gallium phosphide (GaP), pair made of a Cd dopant on a Ga site and a Te dopant on a P site by r²SCAN => lowest calculated energy vs. the NN pair (charge 0, separation 4.52 Å) 0.18 eV
orthorhombic ruthenium sesquisilicide (110), terminated by Si over Si and 2 Ru, from the bulk band edges by r²SCAN => electron affinity 4.21 eV
calcium yttrium copper selenide (CaYCuSe3) [Cmcm, No. 63], (010) slab, terminated by Ca over 2 Se, from the bulk band edges by HSE06 => E_vac − E_VBM 4.02 eV
Cd2GeP4 [Pnma], (100) surface, ending in Cd2GeP2 over 2 P by r²SCAN => isotropic surface stress f (tensile positive) 0.3 N/m